Relaxed structures from a DFT study of interstitial P in Ga3AlAs4 (P-43m)

They can include metastable forms and reference structures, such as a clean host or a free molecule. Learned potentials proposed many of the starting structures, and made any amorphous part.

A periodic cell (Al6As24Ga18P, charge -1), relaxed in r2SCAN with forces of up to 0.22 eV/Å left:
49
Lattice="-5.6712 -5.6712 5.6712 -5.6712 5.6712 5.6712 -5.6712 0 -11.3425" pbc="T T T"
As -7.139 1.426 -7.113
Ga -8.496 -2.823 -5.694
Al -5.732 0.007 -5.688
Ga -8.527 2.871 -5.693
Al -11.371 -0.005 -5.627
As -9.958 -4.251 -4.352
As -4.311 1.42 -4.269
As -9.993 1.489 -4.263
As -7.227 -1.29 -4.226
Ga -11.35 -2.889 -2.892
Ga -5.742 2.828 -2.883
Ga -2.937 0.017 -2.805
Ga -8.64 0.076 -2.817
Ga -11.414 2.881 -2.841
Ga -5.831 -2.661 -2.705
As -10.017 -1.453 -1.465
As -12.798 1.385 -1.469
As -9.963 4.383 -1.538
As -7.149 -4.26 -1.417
As -7.179 1.494 -1.442
As -4.356 -1.337 -1.321
Ga -8.558 -2.828 0.003
Al -0.058 -0.032 -0.012
Al -11.296 0.073 0.028
Ga -8.65 2.946 -0.019
Al -5.866 0.038 0.082
P -10.696 2.228 0.983
As -9.074 0.514 1.054
As -12.756 -1.358 1.376
As -1.503 -1.4 1.423
As -7.031 -1.592 1.512
As -4.364 1.39 1.477
As -7.206 4.247 1.469
Ga -14.207 0.063 2.735
Ga -5.629 -2.968 2.897
Ga -2.916 -0.005 2.861
Ga -5.769 2.813 2.868
Ga -8.418 -0.26 3.134
As -4.314 4.248 4.23
As -7.159 -4.281 4.291
As -4.297 -1.435 4.273
As -10.043 -1.523 4.362
As -7.14 1.413 4.353
Ga -8.592 -2.901 5.744
Al -11.454 -0.031 5.696
Ga -8.607 2.847 5.707
As -7.128 -1.464 7.084
As -9.96 1.332 7.077
Ga -8.532 -0.035 8.48

A periodic cell (Al6As24Ga18P, charge +2, atomic moments summing to 0.5 μB), relaxed in r2SCAN with forces of up to 0.14 eV/Å left:
49
Lattice="-5.6712 -5.6712 5.6712 -5.6712 5.6712 5.6712 -5.6712 0 -11.3425" pbc="T T T"
Ga -8.438 0.003 -8.437
As -9.858 -1.386 -7.009
As -7.011 1.406 -7.038
P -9.814 4.214 -6.917
Ga -8.462 -2.808 -5.589
Al -11.276 -0.001 -5.584
Al -5.614 -0.002 -5.6
Ga -8.375 2.749 -5.55
As -9.852 -4.242 -4.188
As -12.686 -1.441 -4.189
As -7.036 -1.404 -4.198
As -9.879 1.418 -4.179
As -12.671 4.287 -4.185
Ga -11.268 -2.845 -2.766
Ga -5.641 -2.82 -2.784
Ga -8.448 -0.012 -2.78
Ga -2.863 0.056 -2.767
Ga -11.284 2.839 -2.779
Ga -13.968 0.002 -2.731
As -7.064 -4.221 -1.373
As -9.877 -1.401 -1.364
As -4.239 -1.398 -1.362
As -7.016 1.398 -1.381
As -9.877 4.265 -1.365
As -12.682 1.468 -1.307
Ga -8.571 2.697 -0.066
Ga -8.47 -2.811 0.05
Al -16.912 0.004 0.077
Al -11.297 -0.014 0.063
Al -5.637 0.006 0.08
As -7.175 4.199 1.428
As -9.892 -4.213 1.453
As -12.717 -1.414 1.483
As -7.067 -1.392 1.472
As -9.907 1.414 1.491
As -4.164 1.396 1.46
Ga -11.3 -2.827 2.889
Ga -5.644 -2.734 2.922
Ga -14.125 0.002 2.892
Ga -8.482 0.004 2.881
Ga -5.589 2.668 2.935
As -7.04 -4.227 4.337
As -9.879 -1.412 4.307
As -7.061 1.373 4.345
Al -11.299 0.027 5.637
Ga -8.345 2.977 5.636
Ga -8.474 -2.797 5.743
As -9.817 1.569 7.112
As -10.989 -0.331 8.327

A periodic cell (Al12As48Ga36P, charge -1), relaxed in r2SCAN:
97
Lattice="5.6712 11.3425 5.6712 5.6712 5.6712 -11.3425 -5.6712 11.3425 -5.6712" pbc="T T T"
Ga 0.005 14.195 -14.175
Ga 2.966 16.786 -14.007
As 4.248 12.749 -12.734
As 1.398 15.545 -12.665
As 4.247 18.439 -12.74
Ga 2.884 8.498 -11.353
Al 5.654 11.342 -11.327
Ga 2.833 14.147 -11.293
Al 0.001 17.041 -11.335
Al 5.663 17.017 -11.345
Ga 2.84 19.857 -11.312
As 6.491 7.912 -10.358
As -1.401 15.603 -9.956
As 4.151 10.03 -9.883
As 1.367 12.779 -9.92
As 7.078 12.772 -9.924
As 4.255 15.602 -9.918
As 1.411 18.447 -9.907
As 4.268 21.29 -9.922
Ga 2.844 5.703 -8.513
Ga -0.003 8.52 -8.507
Ga 2.748 11.412 -8.484
Ga 8.498 11.373 -8.492
Ga -0.047 14.169 -8.509
Ga 5.667 14.188 -8.491
Ga 2.836 17.021 -8.499
Ga 5.685 19.857 -8.512
Ga 2.839 22.706 -8.51
Ga 5.564 8.714 -8.344
As 4.239 7.125 -7.062
As 1.358 9.985 -7.075
As -1.484 12.813 -7.06
As 4.23 12.78 -7.076
As 1.403 15.589 -7.115
As 7.092 15.62 -7.102
As 4.26 18.447 -7.09
As 1.416 21.296 -7.091
As 7.105 21.263 -7.091
As 4.261 24.107 -7.091
As 7.108 10.006 -6.995
Ga -2.864 14.427 -5.766
Ga -2.829 8.531 -5.683
Ga 2.808 8.573 -5.693
Ga 2.815 14.196 -5.665
Ga 8.519 14.224 -5.67
Al -0.004 17.007 -5.712
Al 5.682 17.031 -5.675
Ga 2.844 19.874 -5.676
Al 5.678 22.679 -5.685
Al -5.559 11.281 -5.642
Al -0.098 11.355 -5.624
Al 5.66 11.406 -5.627
P -3.501 11.734 -4.653
As 1.455 7.095 -4.319
As 1.391 12.762 -4.258
As 4.253 15.614 -4.266
As 1.424 18.401 -4.324
As 7.095 18.455 -4.259
As 4.257 21.292 -4.255
As -1.293 9.769 -4.194
As 4.241 9.958 -4.25
As 7.098 12.806 -4.242
As -1.406 15.645 -4.237
As 9.94 15.629 -4.241
Ga 2.873 5.728 -2.944
Ga 2.827 17.022 -2.853
Ga 0.006 19.805 -2.923
Ga -0.012 2.846 -2.835
Ga -2.838 5.684 -2.84
Ga 0.083 8.392 -2.808
Ga 5.666 8.538 -2.83
Ga 2.814 11.357 -2.825
Ga -0.018 14.176 -2.841
Ga 5.671 14.209 -2.831
Ga 2.813 22.69 -2.827
As 1.398 4.419 -1.567
As 1.385 21.192 -1.517
As 4.249 7.1 -1.442
As 1.409 9.918 -1.414
As 4.248 12.781 -1.421
As 1.395 15.616 -1.428
As 7.095 15.618 -1.42
As 4.246 18.428 -1.432
As -1.419 18.461 -1.427
Ga 2.835 8.511 -0.007
Al 5.661 11.358 -0.001
Ga 2.819 14.2 -0.011
Ga 8.504 14.182 -0.008
Al -0.004 17.046 -0.006
Al 5.666 17.02 -0.015
As 4.244 9.926 1.396
As 1.405 12.764 1.392
As 7.08 12.774 1.41
As 4.245 15.609 1.404
As 1.42 18.451 1.413
Ga 2.839 11.375 2.812
As 4.289 12.7 4.25

A periodic cell (Al12As48Ga36P, charge +1), relaxed in r2SCAN:
97
Lattice="5.6712 11.3425 5.6712 5.6712 5.6712 -11.3425 -5.6712 11.3425 -5.6712" pbc="T T T"
As 1.407 18.524 -15.58
Ga 2.829 17.19 -14.077
As 4.22 12.755 -12.782
As 1.432 15.613 -12.8
As 4.276 18.516 -12.681
As 4.271 24.088 -12.735
Al 0.008 11.355 -11.359
Ga 2.823 14.195 -11.36
Al -0.016 17.012 -11.384
Al 5.563 22.513 -11.368
Al 5.656 5.758 -11.318
Ga 2.81 8.482 -11.285
Al 5.668 17.014 -11.341
Ga 2.762 19.852 -11.31
As -1.434 15.625 -9.96
As 4.235 9.957 -9.947
As 1.403 12.784 -9.944
As 4.251 15.596 -9.94
As 1.377 18.4 -9.934
As 4.172 21.204 -9.886
As 6.906 23.679 -9.727
Ga -2.746 11.478 -8.637
Ga 5.704 25.516 -8.553
Ga 0 8.546 -8.511
Ga 5.65 8.578 -8.507
Ga 2.828 11.368 -8.536
Ga 0.007 14.239 -8.546
Ga 5.668 14.184 -8.517
Ga 2.831 17.012 -8.526
Ga 8.517 17.007 -8.489
Ga 5.66 19.814 -8.51
Ga 2.831 22.695 -8.485
Ga 8.55 22.489 -8.388
As 4.254 7.109 -7.117
As 1.423 9.944 -7.106
As 7.081 9.957 -7.082
As -1.411 12.846 -7.126
As 4.252 12.76 -7.11
As 1.415 15.617 -7.1
As 7.087 15.591 -7.09
As 4.248 18.408 -7.093
As 9.886 18.463 -7.068
As 1.409 21.258 -7.094
As 4.27 24.113 -7.096
As 7.055 21.182 -7.019
Al 0.062 11.461 -5.77
Ga 2.835 8.511 -5.69
Al 5.661 11.358 -5.675
Ga -2.845 14.233 -5.677
Ga 2.841 14.183 -5.713
Ga 8.503 14.177 -5.671
Al -0.007 17.028 -5.689
Al 5.674 17.007 -5.678
Ga 2.837 19.844 -5.692
Ga 2.851 25.528 -5.701
P -3.463 9.749 -5.146
As 1.397 7.09 -4.297
As 4.252 9.924 -4.27
As 1.44 12.787 -4.272
As 7.094 12.75 -4.257
As -1.409 15.619 -4.262
As 4.275 15.553 -4.296
As 9.944 15.594 -4.285
As 1.44 18.412 -4.268
As 4.265 21.273 -4.286
As -1.36 10.217 -4.229
As 7.068 18.404 -4.221
Ga 2.824 5.691 -2.855
Ga -0.056 8.48 -2.895
Ga 2.825 11.331 -2.86
Ga -0.007 14.175 -2.863
Ga 2.82 16.912 -2.908
Ga 0.006 2.813 -2.82
Ga 5.659 8.501 -2.846
Ga 5.67 14.151 -2.845
Ga 8.525 17.002 -2.845
Ga 0.026 19.799 -2.836
As 1.369 21.549 -1.602
As 1.369 9.925 -1.463
As 7.115 15.564 -1.452
As 4.33 18.264 -1.513
As 1.406 4.278 -1.436
As 4.236 7.1 -1.424
As 4.245 12.734 -1.429
As 1.416 15.552 -1.434
Al -0.003 5.692 -0.017
Ga 2.814 8.518 -0.013
Al 5.667 11.325 -0.01
Ga 2.829 14.136 -0.004
Al 5.72 16.923 -0.002
Ga 2.738 18.973 0.074
As 1.413 7.095 1.41
As 4.267 9.917 1.431
As 1.423 12.733 1.424
As 7.074 12.795 1.358
As 4.269 15.54 1.409
Ga 2.839 5.684 2.83

A periodic cell (Al12As48Ga36P, atomic moments summing to 0.5 μB), relaxed in r2SCAN:
97
Lattice="5.6712 11.3425 5.6712 5.6712 5.6712 -11.3425 -5.6712 11.3425 -5.6712" pbc="T T T"
As 1.41 18.511 -15.519
Ga 0.017 14.185 -14.178
As 4.258 12.744 -12.753
As 1.425 15.602 -12.753
As 4.203 24.029 -12.751
As 4.254 18.441 -12.746
Al 0.007 17.03 -11.351
Ga 2.812 8.534 -11.341
Al 5.645 11.311 -11.335
Al -0.021 11.354 -11.335
Ga 2.846 14.177 -11.345
Al 5.672 17.023 -11.335
Ga 2.836 19.861 -11.335
As -1.397 15.6 -9.95
As 4.23 9.926 -9.904
As 7.055 12.73 -9.935
As 1.42 12.759 -9.938
As 4.26 15.603 -9.926
As 1.423 18.437 -9.925
As 7.093 18.434 -9.916
As 4.257 21.273 -9.918
As 7.081 24.074 -9.916
Ga 2.862 5.678 -8.542
Ga 0.01 8.503 -8.494
Ga 5.653 8.551 -8.455
Ga 8.462 11.305 -8.51
Ga 2.828 11.354 -8.498
Ga -2.717 11.452 -8.504
Ga 0.053 14.221 -8.535
Ga 5.669 14.173 -8.509
Ga 2.861 17.039 -8.51
Ga 5.682 19.861 -8.503
Ga 2.84 22.692 -8.5
Ga 8.508 22.672 -8.499
As 4.244 7.093 -7.086
As 1.417 9.929 -7.078
As 4.254 12.763 -7.081
As -1.328 12.854 -7.068
As 1.45 15.611 -7.114
As 7.085 15.595 -7.091
As 4.273 18.447 -7.082
As 9.903 18.452 -7.058
As 1.41 21.268 -7.091
As 7.069 21.289 -7.075
As 4.258 24.116 -7.094
As 7.063 9.944 -7.046
P -3.549 10.359 -6.397
Ga 2.842 2.865 -5.701
Al 0.019 5.656 -5.675
Ga 2.83 8.502 -5.661
Al 0.01 11.34 -5.65
Ga -2.836 14.195 -5.651
Ga 2.836 14.182 -5.676
Ga 8.522 14.194 -5.681
Al -0.011 16.976 -5.721
Al 5.679 17.017 -5.67
Ga 2.826 19.853 -5.678
Al -5.603 11.415 -5.636
Al 5.669 11.37 -5.644
Ga -2.698 8.396 -5.546
As 4.255 9.929 -4.252
As -1.413 15.606 -4.25
As 4.267 15.588 -4.261
As 9.978 15.603 -4.289
As 1.44 18.341 -4.325
As 7.087 18.439 -4.258
As 1.418 7.075 -4.247
As -1.337 9.912 -4.171
As 1.427 12.768 -4.248
As 7.106 12.779 -4.247
As 4.245 21.256 -4.235
Ga -0.224 19.573 -3.086
Ga 2.84 5.639 -2.857
Ga -0.002 2.826 -2.824
Ga 0.031 8.484 -2.798
Ga 5.664 8.5 -2.837
Ga -2.827 11.349 -2.827
Ga 2.847 11.349 -2.83
Ga -0.003 14.175 -2.834
Ga 5.682 14.181 -2.83
Ga 2.84 16.978 -2.838
As 0.538 21.665 -2.325
As 1.415 4.252 -1.414
As 4.235 7.067 -1.442
As 1.39 9.947 -1.438
As 4.271 12.76 -1.405
As 1.424 15.579 -1.415
As 7.108 15.617 -1.446
As 4.272 18.394 -1.431
Ga 2.725 8.454 -0.096
Al 5.66 11.313 0.017
Ga 2.847 14.172 0.011
Al 0.008 16.991 -0.007
As 4.102 9.861 1.268
As 7.109 12.789 1.393
As 4.266 15.595 1.42
Ga 2.843 11.323 2.825

A periodic cell (Al12As48Ga36P, charge -1), relaxed in r2SCAN:
97
Lattice="5.6712 11.3425 5.6712 5.6712 5.6712 -11.3425 -5.6712 11.3425 -5.6712" pbc="T T T"
As 1.409 18.422 -15.587
Ga 2.822 11.369 -14.165
Ga -0.038 14.227 -14.169
Ga 2.818 16.996 -14.167
As 4.246 18.418 -12.764
As 4.211 12.84 -12.698
As 1.394 15.617 -12.736
As 4.273 24.091 -12.736
Al 0.017 11.358 -11.376
Ga 2.846 8.498 -11.343
Ga 2.834 14.245 -11.294
Al -0.021 17.02 -11.335
Al 5.656 16.984 -11.345
Ga 2.842 19.85 -11.343
Al 5.66 28.311 -11.296
As 4.256 9.934 -9.942
As 1.412 12.778 -9.937
As 7.067 12.755 -9.94
As -1.442 15.606 -9.919
As 4.241 15.636 -9.881
As 1.412 18.433 -9.93
As 7.068 18.383 -9.932
As 4.27 21.27 -9.932
As 7.038 24.165 -9.893
Ga 2.775 5.683 -8.459
Ga 5.661 8.504 -8.509
Ga -2.808 11.312 -8.503
Ga 2.834 11.351 -8.524
Ga 8.507 11.357 -8.504
Ga -0.011 14.18 -8.512
Ga 5.67 14.177 -8.507
Ga 2.83 17.04 -8.476
Ga 5.679 19.839 -8.519
Ga 2.851 22.687 -8.511
As 4.241 7.1 -7.08
As 1.429 9.934 -7.118
As 7.091 9.927 -7.097
As -1.402 12.749 -7.082
As 4.256 12.759 -7.096
As 1.407 15.601 -7.087
As 7.086 15.588 -7.084
As 4.267 18.439 -7.071
As 1.422 21.268 -7.102
As 7.104 21.254 -7.11
As 4.25 24.119 -7.089
As 9.904 18.343 -7.036
Ga 2.845 8.537 -5.666
Al 0.006 11.309 -5.686
Al 5.688 11.351 -5.68
Ga 2.836 14.176 -5.673
Ga 8.521 14.177 -5.662
Al -0.007 17.024 -5.676
Al 5.672 17.001 -5.66
Ga 2.843 19.86 -5.672
Ga -2.769 14.142 -5.6
As 1.409 7.113 -4.325
As -1.425 9.923 -4.251
As 4.28 9.942 -4.276
As 1.412 12.737 -4.28
As 7.096 12.761 -4.26
As -1.417 15.621 -4.253
As 1.422 18.438 -4.265
As 7.076 18.439 -4.26
As 4.272 21.302 -4.295
As 4.246 15.594 -4.246
As 9.866 15.626 -4.209
As -0.629 4.673 -3.384
Ga 2.837 11.309 -2.859
Ga -0.057 14.141 -2.907
Ga 5.665 19.89 -2.879
Ga 2.781 5.669 -2.842
Ga -0.001 8.483 -2.839
Ga 5.67 8.507 -2.844
Ga 5.669 14.169 -2.832
Ga 2.828 17.012 -2.815
Ga 0.006 19.835 -2.824
Ga 0.169 2.605 -2.643
As 4.269 12.697 -1.452
As 1.312 15.539 -1.543
As 4.285 18.489 -1.469
As 4.245 7.088 -1.437
As 1.412 9.916 -1.429
As 7.025 15.59 -1.37
As 1.417 21.266 -1.408
As 1.536 4.192 -1.3
Ga 2.711 14.033 -0.16
Al -0.004 5.655 -0.043
Ga 2.831 8.493 -0.006
Al 5.67 11.306 -0.001
Ga 8.491 14.18 0.01
Al 0.057 16.985 -0.001
Al 5.542 16.973 0.027
Ga 2.838 19.832 -0.003
P 3.422 16.03 0.603
As 4.255 9.902 1.415
As 7.12 12.691 1.402
Ga 2.83 11.307 2.827

A periodic cell (Al6As24Ga18P, charge -1), relaxed in r2SCAN with forces of up to 0.22 eV/Å left:
49
Lattice="-5.6712 -5.6712 5.6712 -5.6712 5.6712 5.6712 -5.6712 0 -11.3425" pbc="T T T"
As -7.105 -1.258 -9.821
Ga -8.525 0.107 -8.413
As -7.075 1.511 -7.053
As -9.874 -1.412 -7.033
Al -11.333 -5.625 -5.66
Ga -8.454 -2.838 -5.686
Al -5.704 0.026 -5.656
Ga -8.518 2.906 -5.662
As -9.91 -4.207 -4.25
As -7.102 -1.396 -4.226
As -9.887 1.427 -4.247
As -4.303 1.426 -4.229
Ga -11.353 -2.769 -2.871
Ga -14.09 0.113 -2.866
Ga -11.303 2.899 -2.868
Ga -5.693 -2.784 -2.79
Ga -8.512 0.03 -2.802
Ga -2.868 0.058 -2.785
Ga -5.76 2.8 -2.797
As -9.936 -1.408 -1.415
As -4.338 -1.296 -1.363
As -15.475 -1.237 -1.427
As -12.684 1.477 -1.438
As -9.925 4.302 -1.395
As -7.141 1.413 -1.345
Ga -8.568 -2.936 -0.082
Al -11.358 0.017 -0.008
Ga -8.532 2.865 0.038
Al -5.742 0.067 0.155
As -7.178 -1.554 1.314
As -12.765 -1.394 1.433
As -10.005 1.459 1.413
As -4.237 1.529 1.473
As -7.134 4.292 1.479
Ga -8.804 -0.22 2.702
Ga -5.669 -2.787 2.844
Ga -14.191 0.014 2.821
Ga -5.636 3.007 2.921
As -6.723 0.518 3.372
As -12.76 1.385 4.229
As -7.078 -4.208 4.262
As -10.048 -1.494 4.313
P -6.65 2.269 4.949
Al -5.705 0.109 5.584
Ga -8.476 -2.802 5.692
Al -11.376 0.012 5.714
Ga -8.622 3.043 5.778
As -7.063 -1.316 7.034
As -9.933 1.451 7.086

A periodic cell (Al12As48Ga36P, charge -1), relaxed in r2SCAN:
97
Lattice="5.6712 11.3425 5.6712 5.6712 5.6712 -11.3425 -5.6712 11.3425 -5.6712" pbc="T T T"
As 1.408 18.438 -15.583
Ga 2.834 11.362 -14.175
Ga -0.021 14.18 -14.158
Ga 2.798 17.073 -14.086
As 1.395 15.599 -12.731
As 4.225 18.445 -12.69
As 4.23 24.112 -12.747
Ga 2.886 8.493 -11.355
Ga -2.78 14.166 -11.352
Al 5.643 5.711 -11.344
Al 0.027 11.313 -11.315
Ga 2.843 14.185 -11.337
Al -0.003 17.024 -11.317
Al 5.679 17.018 -11.326
Ga 2.833 19.883 -11.293
Al 5.637 22.698 -11.328
As 4.303 9.93 -9.965
As 1.443 12.751 -9.919
As -1.396 15.59 -9.909
As 4.262 15.607 -9.911
As 1.42 18.44 -9.897
As 7.092 18.443 -9.913
As 4.255 21.285 -9.879
As 7.054 24.11 -9.909
Ga 2.83 5.682 -8.485
Ga 5.673 8.521 -8.498
Ga 8.5 11.344 -8.504
Ga -2.851 11.36 -8.493
Ga 2.935 11.362 -8.548
Ga 0.008 14.166 -8.508
Ga 5.718 14.229 -8.486
Ga 2.842 17.015 -8.479
Ga 8.516 17.04 -8.488
Ga 0.009 19.868 -8.482
Ga 5.682 19.853 -8.475
Ga 2.839 22.695 -8.466
Ga 0.039 8.62 -8.427
As 4.267 7.103 -7.072
As 7.092 9.933 -7.068
As 1.541 10.03 -7.091
As 4.329 12.741 -7.139
As -1.411 12.751 -7.076
As 1.414 15.576 -7.083
As 4.261 18.43 -7.053
As 7.117 21.266 -7.071
As 4.292 24.072 -7.056
As 7.095 15.655 -7.042
As 1.422 21.276 -7.048
P -1.004 7.903 -6.39
Ga 2.814 14.045 -5.764
Ga 2.847 8.522 -5.65
Al -0.009 11.309 -5.661
Ga -2.849 14.172 -5.677
Al -0.028 17 -5.689
Al 5.694 11.357 -5.648
Ga 8.501 14.201 -5.647
Al 5.645 17.032 -5.577
Ga 2.841 19.837 -5.636
Ga -2.962 8.672 -5.543
As 4.193 15.437 -4.385
As 1.391 12.734 -4.252
As -1.435 15.59 -4.256
As 1.336 18.436 -4.282
As 1.452 7.062 -4.245
As 4.273 9.942 -4.237
As 7.099 12.773 -4.22
As 9.927 15.621 -4.241
As 7.123 18.498 -4.236
As 4.244 21.269 -4.217
As -1.458 10.035 -4.139
Ga 2.572 16.772 -3.023
Ga 0.016 2.899 -2.888
Ga 0.011 8.514 -2.865
Ga 2.872 5.691 -2.834
Ga 2.84 11.354 -2.823
Ga -0.065 14.127 -2.834
Ga 5.672 14.215 -2.817
Ga -0.036 19.856 -2.824
As 4.636 17.535 -2.302
As 1.438 4.277 -1.429
As -1.405 7.106 -1.422
As 4.263 7.098 -1.41
As 1.418 9.931 -1.412
As 4.251 12.781 -1.404
As 1.299 15.531 -1.393
As 7.139 15.583 -1.361
As 1.36 21.309 -1.422
Al 5.629 17.103 -0.078
Al 0.027 5.695 -0.014
Ga 2.849 8.523 0.002
Al 5.673 11.369 0.015
Ga 2.832 14.204 0.004
As 1.43 7.114 1.421
As 4.25 9.95 1.423
As 7.106 12.785 1.409
As 4.247 15.669 1.375
As 4.293 12.806 4.208

A periodic cell (Al12As48Ga36P, charge +1), relaxed in r2SCAN:
97
Lattice="5.6712 11.3425 5.6712 5.6712 5.6712 -11.3425 -5.6712 11.3425 -5.6712" pbc="T T T"
Al 0.035 16.993 -16.963
Ga 2.78 16.074 -14.129
P 2.234 18.157 -13.585
As 4.249 24.125 -12.759
As 1.238 15.137 -12.608
Al 0.123 17.048 -11.477
Al 5.61 17 -11.395
Ga 2.865 13.977 -11.224
Ga 2.833 20.026 -11.234
As 4.16 10.023 -9.955
As 4.212 15.591 -9.958
As -1.363 15.656 -9.992
As 7.036 18.433 -9.96
As 1.442 18.458 -9.96
As 1.357 12.69 -9.845
As 4.262 21.373 -9.843
Ga 5.526 25.313 -8.554
Ga 2.826 5.683 -8.51
Ga 5.549 8.676 -8.52
Ga 8.49 11.393 -8.509
Ga -0.017 14.22 -8.526
Ga 5.661 14.197 -8.528
Ga 2.823 17.027 -8.52
Ga 8.493 17.029 -8.506
Ga 5.65 19.852 -8.506
Ga 2.741 22.683 -8.465
Ga 2.784 11.341 -8.436
As 4.269 7.108 -7.131
As 1.393 9.897 -7.053
As 7.066 10.002 -7.086
As -1.422 12.774 -7.109
As 4.242 12.786 -7.1
As 1.405 15.623 -7.101
As 7.075 15.61 -7.099
As 4.243 18.432 -7.098
As 9.945 18.428 -7.052
As 1.363 21.235 -7.088
As 7.078 21.258 -7.095
As 4.151 24.027 -7.042
Ga -2.755 14.294 -5.755
Ga 2.835 2.871 -5.654
Ga 2.851 8.49 -5.671
Al -0.006 11.379 -5.681
Al 5.651 11.39 -5.664
Ga 2.826 14.193 -5.697
Ga 8.5 14.197 -5.677
Al 5.658 17.016 -5.682
Al 0.013 17.077 -5.704
Ga 8.493 19.848 -5.669
Ga 2.828 19.852 -5.681
Al 5.649 22.649 -5.665
As -1.311 9.729 -4.377
As 1.453 7.033 -4.292
As 4.244 9.94 -4.271
As 1.413 12.773 -4.268
As 7.075 12.79 -4.255
As -4.304 13.046 -4.336
As 4.244 15.596 -4.277
As -1.408 15.694 -4.287
As 7.077 18.429 -4.267
As 1.411 18.463 -4.258
As 9.93 15.588 -4.23
As 4.231 21.26 -4.244
Ga 2.879 5.663 -2.872
Ga 5.649 8.493 -2.867
Ga 0.071 14.305 -2.935
Ga 2.839 17.02 -2.88
Ga 0.078 8.398 -2.834
Ga 2.83 11.346 -2.847
Ga 5.658 14.188 -2.838
Ga 5.668 19.845 -2.845
Ga -0.016 19.869 -2.84
Ga 2.817 22.696 -2.846
As 1.425 4.283 -1.463
As 4.275 18.382 -1.462
As -1.401 7.041 -1.431
As 4.233 7.115 -1.438
As 1.391 9.933 -1.447
As 4.245 12.762 -1.428
As -1.346 13.061 -1.382
As 1.441 15.632 -1.433
As 7.087 15.602 -1.431
As 1.422 21.273 -1.411
Ga 2.815 19.747 -0.088
Al 0.017 5.661 -0.007
Ga 2.827 8.531 -0.007
Al 5.661 11.349 -0.007
Ga 2.819 14.165 -0.019
Al -0.015 17.008 -0.027
Al 5.661 16.976 -0.006
As 1.402 7.114 1.394
As 4.24 9.953 1.414
As 7.078 12.774 1.405
As 4.24 15.567 1.414
As 1.412 18.385 1.386
Ga 5.671 14.165 2.842
Ga 2.828 16.98 2.826

A periodic cell (Al6As24Ga18P, charge +1), relaxed in r2SCAN with forces of up to 0.15 eV/Å left:
49
Lattice="-5.6712 -5.6712 5.6712 -5.6712 5.6712 5.6712 -5.6712 0 -11.3425" pbc="T T T"
Ga -8.473 0.008 -8.529
As -9.901 -1.414 -7.102
As -7.074 1.409 -7.082
Ga -8.432 -2.792 -5.696
Al -11.311 0.009 -5.698
Al -5.653 0.008 -5.664
Ga -8.493 2.821 -5.675
Al -11.379 5.532 -5.632
As -9.898 1.404 -4.273
As -9.768 -4.249 -4.243
As -7.049 -1.395 -4.243
As -12.78 -1.307 -4.228
As -12.788 4.169 -4.224
Ga -2.9 -0.114 -2.893
Ga -8.47 0.017 -2.852
Ga -11.321 2.784 -2.851
Ga -14.248 0.068 -2.759
Ga -11.307 -2.798 -2.704
As -4.265 -1.454 -1.395
As -9.863 -1.366 -1.379
As -12.727 1.408 -1.407
As -7.07 1.438 -1.441
As -9.956 4.222 -1.407
Ga -8.483 -2.852 -0.006
Al -11.326 0.007 0.02
Al -5.675 0.015 -0.038
Ga -8.504 2.823 -0.018
As -9.899 -4.262 1.406
As -12.74 -1.432 1.398
As -7.086 -1.39 1.361
As -9.911 1.426 1.416
As -4.263 1.39 1.408
As -7.068 4.233 1.391
Ga -5.624 -2.767 2.744
Ga -11.324 -2.842 2.812
Ga -8.472 0.019 2.798
Ga -11.338 2.822 2.829
Ga -5.667 2.817 2.815
Ga -14.123 -0.116 2.907
As -7.072 -4.23 4.072
As -9.944 -1.359 4.186
As -12.759 1.402 4.239
As -7.064 1.407 4.231
As -4.252 4.219 4.249
Ga -8.646 -2.804 5.643
Al -11.346 0.001 5.662
Ga -8.492 2.788 5.651
P -6.239 -3.495 6.206
As -9.923 1.413 7.065

A periodic cell (Al6As24Ga18P, charge +1), relaxed in r2SCAN with forces of up to 0.14 eV/Å left:
49
Lattice="-5.6712 -5.6712 5.6712 -5.6712 5.6712 5.6712 -5.6712 0 -11.3425" pbc="T T T"
Ga -8.506 0.014 -8.488
As -9.894 -1.415 -7.068
As -7.051 1.437 -7.113
Ga -8.444 2.911 -5.76
Ga -8.448 -2.886 -5.693
Al -11.284 0.036 -5.675
Al -5.713 0.023 -5.632
As -9.892 -4.306 -4.298
As -9.85 1.49 -4.298
As -7.074 -1.437 -4.245
As -4.292 1.416 -4.207
Ga -11.328 2.947 -3.006
Ga -11.322 -2.883 -2.931
Ga -8.483 0.013 -2.89
Ga -2.853 0.013 -2.813
Ga -5.63 2.755 -2.681
Ga -5.704 -2.713 -2.641
As -12.94 1.574 -1.839
As -9.866 -1.496 -1.524
As -7.14 1.372 -1.355
As -7.181 -4.212 -1.335
As -4.259 -1.305 -1.311
As -10.044 4.203 -1.343
Al -11.467 0.067 -0.785
Ga -8.589 2.783 0.026
Ga -8.544 -2.802 0.121
Al -5.694 0.05 0.102
As -1.436 -1.317 1.341
P -11.967 0.648 1.301
As -7.162 4.218 1.448
As -7.105 -1.383 1.489
As -4.25 1.449 1.471
As -12.796 -1.501 1.671
As -9.847 1.475 1.761
Ga -5.659 -2.807 2.854
Ga -5.682 2.848 2.855
Ga -8.452 -0.07 3.025
Ga -14.303 -0.017 2.982
As -7.092 -4.221 4.221
As -7.065 1.453 4.318
As -9.955 -1.433 4.363
Al -5.675 -5.627 5.603
Ga -8.491 -2.862 5.696
Al -11.456 -0.005 5.687
Ga -8.527 2.867 5.681
As -7.052 -1.412 7.04
As -10.029 1.45 7.004
Ga -8.624 -0.027 8.3
As -9.919 -1.37 9.88
